Simulation summary

According to DD-r2SCANH, magnesium mercury telluride (MgHgTe$_2$) [Aem2] has a calculated band gap of 1.6 eV.

At the HSE12s level, MnFe7 [Fm-3m] shows a calculated band gap of 0.0 eV.